crystal & symmetry & case & functional & remark & hole conductivity effective mass (directional harmonic mean) [mₑ] \\
\hline
tetragonal CsAgCdSe$_{2}$ & No. 119 & - & GGA-PBEsol & - & 0.413 \\
InAl2GaAs2Sb2 & P1 & - & EV93 & - & 0.165 \\
IrSnS & P21/c & - & GGA-PBEsol & doubtful & 0.360 \\
monoclinic ordered Hf$_{0.5}$Zr$_{0.5}$O$_{2}$ & No. 6 & SL with (m, n) = (3, 3) & HLE17 & doubtful & 2.820 \\